Computed values

* Li₂Zn₂(CO₃)₃ (space group No. 5): DFT-r2SCAN bulk modulus 94 GPa, rigidity modulus 40 GPa, E-modulus 105 GPa
* ThIr₃Ge₂ (space group No. 191): r2SCAN+rVV10 bulk modulus 223 GPa, rigidity modulus 110 GPa, E-modulus 284 GPa
* CsBeBN₂ (space group No. 69): r2SCAN+rVV10 bulk modulus 87 GPa, rigidity modulus 50 GPa, E-modulus 126 GPa
* TaVO5 (space group P4/nmm): DFT-PBEsol bulk modulus 121 GPa, rigidity modulus 56 GPa, E-modulus 145 GPa
* AcPaO₄ (space group No. 166): r2SCAN+rVV10 bulk modulus 184 GPa, rigidity modulus 72 GPa, E-modulus 192 GPa
* brannerite-type magnesium metavanadate: DFT-r2SCAN bulk modulus 59 GPa, rigidity modulus 39 GPa, E-modulus 96 GPa
* ThNH (space group No. 166): r2SCAN+rVV10 bulk modulus 118 GPa, rigidity modulus 56 GPa, E-modulus 146 GPa
* AcSBr (space group No. 186): r2SCAN+rVV10 bulk modulus 29 GPa, rigidity modulus 14 GPa, E-modulus 36 GPa
* cubic antiperovskite Ba₃SnO: r2SCAN+rVV10 bulk modulus 43 GPa, rigidity modulus 29 GPa, E-modulus 71 GPa
* BiCuTe₂ (space group No. 186): r2SCAN+rVV10 bulk modulus 56 GPa, rigidity modulus 21 GPa, E-modulus 56 GPa
* Zr2VAs2 (space group P4/nmm): r2SCAN+rVV10 bulk modulus 145 GPa, rigidity modulus 76 GPa, E-modulus 195 GPa